PBE0-D3(BJ)/SMD//B3LYP-D4 predicts that Ti–O bond cleavage in Ti(OH)F2-OTi(OH)3 (a cluster model of TiO2) by HCl in aqueous solution (reactants plus 3 explicit H2O, preformed etchant complex conc. 1 M, incoming group attaches to the metal first) (remark: this method missed its lab check; the vibrations don't confirm a saddle; the metal has fewer neighbors than in many solids, so may react far more easily than its film; the metal may hold too few waters; ωB97M-V's barriers on metals are below measured ones; forms with a further bridge, which can be much lower, were left out) has a ΔG‡ at 25 °C (maximum rise in G from the reactants or any prior on- or off-path minimum) of 52.5 kJ mol⁻¹ and a base-10 logarithm of the per-bond Eyring rate in s⁻¹ at 25 °C and a pre-associated etchant concentration of 1 mol L⁻¹ of 3.6.